[PBEsol on HSE06 geometries] monoclinic ZrO2 (space group P21/c), C on O's site, charge +2, spin 1, on the O site with 3 Zr at a mean 2.09 Å, about C1 symmetry, nucleus: Zr with 6 O at 2.03 to 2.19 Å and 1 C at 2.40 Å, 2.4 Å from the atom with the most spin (remark: this charge is never the stable one; the ground state is unsure; the isotropic part is numerically unsure by about 3 MHz; the isotropic part lacks core polarization): isotropic ⁹¹Zr HFCC = 7.86 MHz